Simulation summary

When the reaction Cl* + H* → HCl(g) (recombinative desorption) at the two atoms of one dimer (Ge-Cl and Sn-H) on otherwise Cl-covered Ge(001)-2×1 (2.56 nm² cell) is calculated with r²SCAN+rVV10, the Cl-H distance at the transition state (a bond that the reaction forms) is 1.60 Å, the Sn-H distance at the transition state (a bond that the reaction breaks) is 2.03 Å, the Ge-Cl distance at the transition state (a bond that the reaction breaks) is 2.39 Å and the lower bound on the transition state's imaginary frequency is 772 cm-1.